tetragonal Sc5Sn2Sb (#140) | r2SCAN-L (remark: doubtful: the average over energy may be far from the value at the Fermi level itself, and can even change the other way) | density of states within about 0.4 eV of the Fermi level: 1.131 states/eV per atom
monoclinic Ru3Pd2Ni3Ge8 (#6), neutral Ge_{Ni} (site 2 of 3), 32-atom supercell | r²SCAN | mean outward shift of the defect site's first shell of neighbours: 0.154 Å | largest shift of a host atom: 0.222 Å